Computed values

Calculations on Al₂Cu₃FeHf₂ (P3m1) with PBEsol yield a density of states within about 0.2 eV of the Fermi energy of 0.728 states/eV per atom.